{"compound": "potassium rubidium titanium chloride KRb₂TiCl₆", "space_group": "#148", "method": "PET-OMat-S (machine-learned potential)", "arithmetic mean of the Voigt and Reuss shear moduli [GPa]": 3.01, "Young's modulus E in the Hill approximation [GPa]": 8.48, "c11 [GPa]": 25.90, "c12 [GPa]": 13.66, "c13 [GPa]": 9.98, "c33 [GPa]": 22.60}
{"compound": "V₈Mo₄Cr intermetallic", "space_group": "#12", "method": "SevenNet-l3i5 (machine-learned potential)", "arithmetic mean of the Voigt and Reuss shear moduli [GPa]": 46.01, "Young's modulus E in the Hill approximation [GPa]": 127.5, "VRH Poisson's ratio": 0.385, "isotropic aggregate VP [km s⁻¹]": 5.647, "polycrystalline shear wave velocity [km s⁻¹]": 2.439, "Debye temperature derived from elastic moduli [K]": 341.0}
{"compound": "Tl2HfCl4IBr", "space_group": "Cm", "method": "DFT-r2SCAN", "arithmetic mean of the Voigt and Reuss shear moduli [GPa]": 4.11, "Young's modulus E in the Hill approximation [GPa]": 11.20, "maximum phonon frequency at Γ (simulation cell) [cm^-1]": 316.9, "mixing energy relative to Tl₂HfCl₄Br₂ and Tl₂HfCl₄I₂ in the C2/m structure [meV atom⁻¹]": 2.797, "VRH Poisson's ratio": 0.362, "isotropic aggregate VP [km s⁻¹]": 1.867}
{"compound": "SrPdSi3", "space_group": "I4mm", "method": "PET-OMAD-S (machine-learned potential)", "arithmetic mean of the Voigt and Reuss shear moduli [GPa]": 43.06, "Young's modulus E in the Hill approximation [GPa]": 111.4, "c11 [GPa]": 129.8, "c12 [GPa]": 73.18, "c13 [GPa]": 64.27, "c33 [GPa]": 143.6}